Simulation summary

As dangling bond with mixed Al/Ga/In back bonds (one of each) near the As-terminated In0.5Ga0.5As(001)/Al2O3 interface, 1.0 Å into the In0.5Ga0.5As from interface 2, the lower As-terminated (001) face of In0.5Ga0.5As against Al2O3, total charge 0, reaction: As-H + HCl → As-Cl + H2
functional: HISS
remark: one path at one site in one model; an end point may not be fully relaxed; more than one step, with one saddle converged; not checked against measurements
energy of the transition state with respect to a lone neutral passivated site and a free HCl molecule: 1.63 eV